Simulation summary

lanthanum iridium germanide (LaIrGe) (P63/mmc) was studied in PET-OMAD-S (machine-learned potential), where its c11 equals 150.8 GPa, its c12 equals 166.1 GPa, its c13 equals 82.32 GPa, its c33 equals 86.77 GPa and its c44 equals 15.73 GPa.
Within MACE-MPA-0 (machine-learned potential), ordered Zr0.5Hf0.5O2 (I41/a) is found to have a c11 of 450.0 GPa, a c12 of 114.6 GPa, a c13 of 58.74 GPa, a c33 of 269.8 GPa and a c44 of -6.62 GPa.
Within DFT (PBEsol), SrNi4O8 (R-3m) (remark: doubtful: the cell is unstable against strain in DFT) is found to have a c11 of 144.5 GPa, a c12 of 158.7 GPa, a c13 of 37.76 GPa, a c33 of 117.8 GPa and a c44 of 7.24 GPa.
Within r2SCAN meta-GGA, ScF3 (scandium(III) fluoride) (Pm-3m) (remark: doubtful: two programs disagree under PBEsol) is found to have a c11 of 259.4 GPa, a c12 of 17.82 GPa and a c44 of 18.45 GPa.
Within SevenNet-0 (machine-learned potential), TiPdNiGa (F-43m) is found to have a c11 of 136.5 GPa, a c12 of 157.3 GPa and a c44 of 30.40 GPa.
intermetallic MnAl3 (Fmmm) was studied in SevenNet-0 (machine-learned potential), where its c11 equals 87.79 GPa, its c12 equals 98.34 GPa, its c13 equals 55.44 GPa, its c33 equals 125.4 GPa and its c44 equals 37.15 GPa.
Within HSE06 hybrid DFT, GeC2N4 (Pn-3m) (remark: doubtful: the cell is unstable against strain in DFT) is found to have a c11 of 94.40 GPa, a c12 of 105.4 GPa and a c44 of -14.09 GPa.
Within HSE06 hybrid DFT, rhombohedral barium metatitanate (R3m) is found to have a c11 of 256.2 GPa, a c12 of 68.32 GPa, a c13 of 25.68 GPa, a c33 of 231.2 GPa and a c44 of 36.18 GPa.
intermetallic IrCu3 (P63/mmc) was studied in SevenNet-l3i5 (machine-learned potential), where its c11 equals 199.7 GPa, its c12 equals 205.3 GPa, its c13 equals 122.1 GPa, its c33 equals 264.3 GPa and its c44 equals 27.19 GPa.
Within MACE-MPA-0+D3(BJ) (machine-learned potential), beryllium nickel oxide (Be6NiO8) (Fm-3m) is found to have a c11 of 156.9 GPa, a c12 of 175.4 GPa, a c44 of 174.5 GPa and a max. Γ phonon freq. (computed cell) of 719.8 cm-1.
Within SevenNet-l3i5 (machine-learned potential), intermetallic ScIrCoSn (F-43m) is found to have a c11 of 166.3 GPa, a c12 of 169.8 GPa and a c44 of 58.89 GPa.
Within PET-MAD-S 1.6 (machine-learned potential), ordered Sr0.5Ca0.5TiF6 (R-3m) (remark: doubtful: the cell is unstable against strain in DFT) is found to have a c11 of 90.18 GPa, a c12 of 75.56 GPa, a c13 of 42.41 GPa, a c33 of 127.4 GPa and a c44 of 12.43 GPa.